{"compound": "Mg₄SO₃", "space_group": "Pm3̄m, cubic", "method": "DFT (PBEsol)", "remark": "doubtful: the cell and its end members may not have kept one structure", "formation energy referenced to the Fm3̄m phases of MgO and MgS [meV per atom]": 337.6}